Calculated properties

Within r2SCAN, Hf1 V2 (I4/mmm) is found to have a ⟨q_Bader⟩(Hf) of 0.55 e and a ⟨q_Bader⟩(V) of -0.27 e. In3 Ir1 La4 (P4/mmm) was studied in r2SCAN, where its elastic shear modulus equals 19.8 GPa, its elastic modulus equals 52.9 GPa, its transverse contraction ratio equals 0.34, its theoretical density equals 7.88 g cm⁻³, its K equals 53.7 GPa and its elastic anisotropy index Aᵁ equals 0.61. Ru2 Sc1 Ti1 (Fm-3m) was studied in r2SCAN, where its Sc 3d projected DOS at the Fermi level (states/eV per Sc atom) equals 0.33, its Ti 3d projected DOS at the Fermi level (states/eV per Ti atom) equals 0.56 and its Ru 4d projected DOS at the Fermi level (states/eV per Ru atom) equals 0.27. Within r²SCAN+U+rVV10, Br6 Cu2 Np1 (P21/c) is found to have a theoretical Eg (direct) of 1.38 eV and a theoretical band gap including spin-orbit coupling of 1.35 eV.